r2SCAN+rVV10 run on Au(AsF6)F (P21/c) finished: formation energy = -1.85 eV/atom
r2SCAN+rVV10 run on La4Bi2SbN2 (C2/m) finished: states at the Fermi level per eV per atom of its element (La 5d) = 0.081, states at the Fermi level per eV per atom of its element (La 4f) = 0.018, states at the Fermi level per eV per atom of its element (Bi 6s) = 0.005, states at the Fermi level per eV per atom of its element (Bi 6p) = 0.34, states at the Fermi level per eV per atom of its element (Sb 5s) = 0.005, states at the Fermi level per eV per atom of its element (Sb 5p) = 0.090
r2SCAN meta-GGA run on intermetallic Sr2IrZn6 (P-3m1) finished: width of hyperbolic range = 0.00 eV, mean interband ε2 from 800 to 2500 nm = 49
r2SCAN+U run on copper iron aluminum oxide (CuFeAlO4) (P21) finished: mean Bader basin volume (Cu) = 8.5 Å³, mean Bader basin volume (Fe) = 9.4 Å³, mean Bader basin volume (Al) = 3.2 Å³, mean Bader basin volume (O) = 12.1 Å³
r2SCAN meta-GGA run on TmMn6Ge6 (P6/mmm) finished: field gradient Vzz (Mn) = -4.40 ×10²¹ V/m², field gradient's asymmetry (Mn) = 0.71, quadrupole coupling size (Mn) = 35.1 MHz, highest NQR line (Mn) = 9.74 MHz
r2SCAN meta-GGA run on YScCSe (P-6m2) finished: permittivity at 633 nm (ε1) = 13, permittivity at 633 nm (ε2) = 8.6
r2SCAN meta-GGA run on CsClO2 (Cmcm) finished: mean Bader basin volume (Cs) = 36.6 Å³, mean Bader basin volume (Cl) = 22.3 Å³, mean Bader basin volume (O) = 16.8 Å³
r2SCAN meta-GGA run on Bi4(BO3)4(O2) (P-1) finished: formation energy = -1.74 eV/atom
r2SCAN+U run on PbCrAsO6 (P312) finished: calculated band gap = 0.24 eV
r2SCAN+rVV10 run on C8H14ClNO (P21) finished: nearest neighbours (H–O) = 0.98 Å, nearest neighbours (H–N) = 1.04 Å, nearest neighbours (C–H) = 1.08 Å, nearest neighbours (C–C) = 1.39 Å, nearest neighbours (H–Cl) = 2.12 Å
r2SCAN meta-GGA run on RhGeRuO6 (P42nm) finished: bulk modulus = 263 GPa
r2SCAN meta-GGA run on calcium magnesium scandium selenide (Ca2MgScSe4) (P2/m) finished: states at the Fermi level = 0.34 per eV per atom